Simulation summary

Within PBEsol, O<sub>N</sub> (next to 3 Ge and 1 Mg) in MgGeN<sub>2</sub> [R3m] (1 out of 14) is found to have a unit-cell parameter a of 3.240 Å, a lattice parameter c of 16.11 Å, an avg. dopant–NN distance (4 neighbors) of 2.108 Å and a lattice volume change on a per-atom basis of 1.986 %.